Computed values

monoclinic cobalt monogermanide [C2/m], averaged over orientations, single crystal with fully diffuse surfaces
functional: RPBE + a Boltzmann size-effect model
remark: not checked against measurements; its bulk resistivity comes from a calculation that missed its lab check
film resistivity ρ at t = 5 nm, T = 295 K: 59.3 μΩ·cm
film resistivity ρ at t = 10 nm, T = 295 K: 47.4 μΩ·cm
film resistivity ρ at t = 20 nm, T = 295 K: 41.1 μΩ·cm
film resistivity ρ at t = 50 nm, T = 295 K: 37.5 μΩ·cm

Lu2Ni2In [Cmmm], averaged over orientations, single crystal with fully diffuse surfaces, with the a axis shorter than b
functional: r2SCAN + a Boltzmann size-effect model
remark: not checked against measurements; its bulk resistivity comes from a calculation that missed its lab check
film resistivity ρ at t = 5 nm, T = 295 K: 37.2 μΩ·cm
film resistivity ρ at t = 10 nm, T = 295 K: 28.0 μΩ·cm
film resistivity ρ at t = 20 nm, T = 295 K: 23.2 μΩ·cm
film resistivity ρ at t = 50 nm, T = 295 K: 20.5 μΩ·cm